Simulation summary

With r²SCAN, we obtain for K2ZrO2(O2) [C2/c] a heat of formation of -2.32 eV per atom. With r²SCAN, we obtain for B₂CN₂ [No. 160] a heat of formation of -0.95 eV per atom. Calculations on TmNi₄In intermetallic [No. 216] with r²SCAN yield a heat of formation of -0.40 eV per atom. With r²SCAN, we obtain for layered perovskite Na₂La₂Ti₃O₁₀ a heat of formation of -3.29 eV per atom. With r²SCAN, we obtain for RhCu₂Be₂ intermetallic [No. 10] a heat of formation of -0.32 eV per atom. With r²SCAN, we obtain for Pb₃Te₄ (lead telluride) [No. 166] a heat of formation of -0.29 eV per atom. With r²SCAN+rVV10, we obtain for KCuO [I4/mmm] a heat of formation of -1.10 eV per atom. Calculations on ThSnBr₆ (thorium tin bromide) [No. 148] with r²SCAN+rVV10 yield a heat of formation of -1.49 eV per atom.